Computed values

compound  space group  system  method  remark  result
amorphous multicomponent oxide with In, Ga and Zn cations in a mole ratio of 2:3:1  -  hydroxyl's O at interstitial H (charge -1; with two electrons trapped on metals)  LAK on r2SCAN geometries  such values missed their lab check; a learned potential made the glass; some sites may ionize in a larger cell; some sites aren't minima in HSE06; some sites include a lasting rearrangement of the glass; most sites are probably less stable than at charge +1  unsigned ¹⁷O QCC (C_Q), avg. of the 4 O(2 In, 1 Zn) sites 4.94 MHz; size of the quadrupole coupling C_Q of ¹⁷O, mean over the 3 sites where it's bonded to 3 In 5.49 MHz; unsigned ¹⁷O QCC (C_Q), avg. of the 7 O(1 In, 1 Ga) sites 6.00 MHz; unsigned ¹⁷O QCC (C_Q), avg. of the 3 O(1 In, 1 Zn) sites 5.78 MHz
amorphous InGaZnO₄  -  O atom (neighbours Zn at 2.03 Å (which has 4 O), Zn at 2.14 Å (4 O), In at 2.16 Å (5 O), In at 2.18 Å (6 O); 2.6 Å from the defect) at an O vacancy holding one H (charge -1; as H on metal; the missing O was bonded to 3 In and 1 Zn; nearest metals In at 2.1 Å, In at 2.1 Å, In at 2.4 Å, Zn at 2.4 Å and Zn at 3.0 Å)  HSE06 on r2SCAN geometries  such values missed their lab check; a learned potential made the glass; it may ionize in a larger cell; metals trap two of the electrons, and in HSE06 such forms are almost never as stable as charge +1  ¹⁷O quadrupolar coupling constant C_Q -3.64 MHz; η_Q 0.69
F on Sb's site in free-standing monolayer antimonene (buckled honeycomb)  -  -  r2SCAN+rVV10  the carrier is lower when delocalised; the same atoms are lower as another defect; such values missed their lab check  (+1/0) defect level above the top of the valence band -0.50 eV; donor ionization energy (+1/0) 2.00 eV; charge-state transition energy E(+1/0) on the absolute vacuum scale -5.57 eV
heteroepitaxial Si₀.₅Ge₀.₅ on Si(001) constrained to the substrate's in-plane lattice constant  -  Ge atom (bonded to 1 H at 1.67 Å, 1 Si at 2.37 Å and 2 Ge at 2.41 Å; bonded to the added H; 0.9 Å into the Si0.5Ge0.5 from the interface) at interstitial H (charge +1; at the interface) in a stack  DFT-HSE06  one small model of the interface  q_Ge (IAO, ground state) 0.19 e
the reaction TiBr4* → TiBr3* + Br* on Al-terminated γ-TiAl(110) precovered with 6.6 C2H5 per nm²  -  1.37 nm² cell  harmonic transition-state theory on RPBE//rev-vdW-DF2  the barrier may be too high, as the path starts above the reactants' lowest state; the surface itself rearranges; may include the slab's own magnetism; the layer rearranges into a higher form than its reference, and a lower one may exist; may include a further rebuilding of the surface; may be too fast, as any rise to the separated fragments isn't counted  log10(s_r) at 300 °C, with s_r the reactive sticking coefficient without blocking by the layer -32.8
β-ZrF4(100)  -  reaction Zr* + 4 F* + NMe3(g) → Zr vacancy + ZrF4(NMe3)(g) at a top Zr atom (originally bonded to 6 F), 1.54 nm² cell  HSE06-D3(BJ)//r2SCAN+rVV10  not checked against measurements  energy of the overall reaction per atom removed 1.99 eV
bare Si₀.₂₅Ge₀.₇₅(001)-2×1  -  band of the Si-B stretch of BH2 bonded to Si (one mode per cell) at the reacting site after the step BH3(g) → BH2* + H* (at the two atoms of one dimer (bare Si and bare Si)), in-plane cell area of 2.5 nm²  rev-vdW-DF2  not checked against measurements; the product may have lower forms  absolute IR intensity A per cell (E-field perpendicular to the surface) 0.7 km/mol
breaking of the Ti-O bond in a cluster model of TiO₂, Ti(OH)₃-OTi(OH)₃, on reaction with HF₂⁻ in the aqueous phase  -  +1 explicit H₂O, etchant 1 mol/L, metal coordinates the incoming group first  ωB97M-V/C-PCM//B3LYP-D4  this method missed its lab check; the metal has fewer neighbors than in many solids, so may react far more easily than its film; the metal may hold too few waters; with so few waters the barrier may be far off; ωB97M-V's barriers on metals are below measured ones; forms with a further bridge, which can be much lower, were left out  Gibbs free energy of activation ΔG‡ at 25 °C for the greatest climb from the reactants or any previously reached minimum 55.2 kJ mol⁻¹; log10 of the Eyring rate constant per bond (s⁻¹) at 25 °C and 1 M etchant 3.1
zinc-blende indium monophosphide  -  P(In)-Mg(In), charge -1, C1 symmetry, local vibrational mode: the 8th highest of 14 found about its light atoms, mostly of atoms other than the defect's P and Mg, in a phonon gap  DFT-r2SCAN  its lab check passed, but had no case like this; further local modes may be missing  harmonic frequency 269 1/cm
α-gallium mononitride  -  Si(Ga)-Ca(Ga), charge +1, spin 1/2, about C1 symmetry, nucleus: Ga with 4 N at 1.93 to 1.96 Å, 1.96 Å from the atom with the most spin  DFT-HSE06  the isotropic part lacks core polarization  isotropic hyperfine parameter a(⁶⁹Ga) -97.5 MHz; anisotropic part (A∥ − a_iso)/2 of the ⁶⁹Ga hyperfine interaction 1.40 MHz
titanium monosilicide  Pnma, no. 62  Mg in solid solution, chemical potentials bounded by the elemental phases or spontaneous vacancy formation, competing compounds not considered  optB86b-vdW on r2SCAN geometries  the same calculation in r2SCAN missed its lab check; this route is in doubt  Q (V_Si mechanism, equilibrium, Ti-rich, from the most stable site) 3.99 eV; activation energy for Si-vacancy-mediated diffusion at equilibrium under Si-rich conditions, referenced to the most stable site 7.38 eV
adsorbate-free RuAl(110)  -  ordered monolayer of the alkyne C8H6 (R-C≡CH → RCC* + ½ H2, R = phenyl), Γ = 3.19 molecules nm⁻², 2/cell  BEEF-vdW on rev-vdW-DF2 geometries  this kind of calculation missed its lab check; r2SCAN+rVV10's magnetism here may be an artefact; such changes were mostly too negative  change in work function after coating (Δφ) -0.94 eV
Re migration along the fcc Rh Σ11 (113)[11̄0] symmetric tilt GB  -  -  RPBE  the same calculation in r2SCAN missed its lab check  activation energy for migration of the Re–vacancy pair on Rh sites along [11̄0] 1.24 eV; activation energy for migration of the Re–vacancy pair on Rh sites along [332̄] 2.25 eV
wurtzite aluminium nitride  P6₃mc, no. 186  Nᵢ-Ge(Al), charge -1, spin 1/2, about Cs symmetry, nucleus: N with 4 Al at 1.87 to 1.90 Å, 3.24 Å from the atom with the most spin  r2SCAN on HSE06 geometries  this charge is never the stable one  ¹⁴N quadrupole coupling constant e²qQ/h -0.17 MHz; spin density integrated over the atom's Voronoi cell 0.029 electrons
the aqueous cleavage of the Si-Si bond of SiH2(SiH3)-SiH3 (a cluster model of silicon) by F⁻  -  6 further explicit waters, etchant at 1 mol/L, associative path  ωB97M-V/SMD//B3LYP-D4  this method missed its lab check  Gibbs free energy of activation ΔG‡ at 25 °C for the greatest climb from the reactants or any previously reached minimum 100.3 kJ mol⁻¹; log10 of the Eyring rate constant per bond (s⁻¹) at 25 °C and 1 M etchant -4.8; Eyring log(k_2/M⁻¹ s⁻¹) per bond at 25 °C and infinite dilution -4.8
CO₂ on the bare Ta-terminated θ-TaN(0001) surface  -  molecular adsorption, coverage 1.12 nm⁻²  r2SCAN+rVV10  the surface is metastable, as it has a lower form; at best metastable, as a reacted form is lower in r2SCAN+rVV10  adsorbate net charge from Bader analysis -1.56 e; adsorbate-induced work-function shift, Δφ 0.22 eV
amorphous In-Ga mixed oxide with a molar In-to-Ga ratio of 1:5  -  Ga atom (bonded to 6 O; 3.85 Å from the defect) at an O vacancy holding one H (charge +1; as H on metal; the missing O was bonded to 1 In and 2 Ga; nearest metals Ga at 1.7 Å, In at 2.2 Å, Ga at 2.8 Å, Ga at 3.0 Å and Ga at 3.3 Å)  LAK on r2SCAN geometries  such values missed their lab check; a learned potential made the glass; includes a lasting rearrangement of the glass; the sign means little, as η is near 1  C_Q(⁷¹Ga) -16.5 MHz
SiO2 on GaN(1-100)  -  Si atom (bonded to 3 O at 1.59 to 1.71 Å and 1 N at 1.73 Å; 3.1 Å from the defect's centre; 0.9 Å into the amorphous SiO2 from the interface) at a Ga dangling bond (backed by three N) with added H (charge +2; 0.3 Å into the amorphous SiO2 from the interface) in a stack  r2SCAN ΔSCF on HSE06 geometries  atoms' shifts narrowly missed their lab check; one small model of the interface; the passivant doesn't stay bonded at the defect; a bond of the stack has broken; the defect has rebonded away from its first site; the frozen core made Si's shifts 12% too large in test molecules  Si 2p binding energy shift relative to the average inside the defect-free amorphous SiO₂ 1.29 eV
the gas-phase protolysis SiHF2CH3 + HF → SiHF3 + CH4  -  -  transition-state theory with Eckart tunneling on ωB97M-V//ωB97X-D3(BJ)  this method missed its lab check on rates  log10 of the per-collision reaction probability at 100 °C in the high-pressure limit -22.4; log10 of the per-collision reaction probability at 200 °C in the high-pressure limit -18.7; log10 of the per-collision reaction probability at 300 °C in the high-pressure limit -16.2; log10 of the per-collision reaction probability at 400 °C in the high-pressure limit -14.4
hexagonal La₂O₃(0001) with 5.8 HF nm⁻² adsorbed on the initially clean surface  -  surface area of 1.20 nm² per cell  r2SCAN+rVV10  a rebuilt layer, which a real surface needn't reach; from a provisional projection  avg. ICOHP(O–La) before modification (intact back bonds, lifted surface O bound to 1 added H) -1.93 eV; ⟨ICOHP⟩ of intact O–La back bonds after modification (lifted surface O carrying 1 added H) -2.38 eV
beta-Ga2O3  C2/m  Se on O's site, charge +3, spin 1/2, on the O site with 3 Ga at a mean 1.91 Å, about C1 symmetry, nucleus: Ga with 5 O at 1.88 to 2.02 Å and 1 Se at 2.89 Å, 2.89 Å from the atom with the most spin  DFT-HSE06  this charge is never the stable one  ⁶⁹Ga quadrupolar coupling constant C_Q 19.5 MHz; quadrupolar asymmetry parameter η_Q 0.48; spin density integrated over the atom's Voronoi cell 0.004 electrons; l = 0 projected spin population in the atom's PAW sphere -0.001 electrons; p-orbital spin population in the atom's PAW sphere -0.001 electrons; atomic d spin population ρ_d (PAW sphere) 0.001 electrons
amorphous In-Ga oxide (In:Ga = 3:1)  -  O atom (bonded to 3 In and 1 Ga; 3.83 Å from the defect) at interstitial H (charge +1; as a hydroxyl; nearest metals In at 2.4 Å, In at 2.6 Å, Ga at 2.8 Å, In at 2.8 Å and In at 3.0 Å)  HSE06 on r2SCAN geometries  such values missed their lab check; a learned potential made the glass; includes a lasting rearrangement of the glass  ¹⁷O quadrupolar coupling constant C_Q 3.17 MHz
amorphous multicomponent oxide with In, Ga and Zn cations in a mole ratio of 4:1:1  -  Ga atom (bonded to 4 O; 2.78 Å from the defect) at interstitial H (charge -1; as H on metal; nearest metals Zn at 1.7 Å, In at 1.8 Å, Ga at 2.8 Å, In at 3.3 Å and In at 3.4 Å)  HSE06 on r2SCAN geometries  such values missed their lab check; a learned potential made the glass; usually not the lowest form at this charge  C_Q(⁷¹Ga) 11.1 MHz
amorphous multicomponent oxide with In, Ga and Zn cations in a mole ratio of 1:2:1  -  O atom (bonded to 1 In and 2 Ga; to 3 Ga without the defect; 3.32 Å from the defect) at an O vacancy (charge 0; the missing O was bonded to 1 In and 2 Ga; nearest metals Ga at 1.4 Å, Ga at 1.5 Å, In at 3.3 Å, In at 3.4 Å and Ga at 3.5 Å)  DFT-r2SCAN  not checked against measurements; a learned potential made the glass; includes a lasting rearrangement of the glass; with the core hole its sign may differ  initial-state O 1s core-level binding energy shift relative to the O average in the defect-free film -0.26 eV; initial-state chemical shift of the O 1s XPS binding energy from the same atom's defect-free value -0.32 eV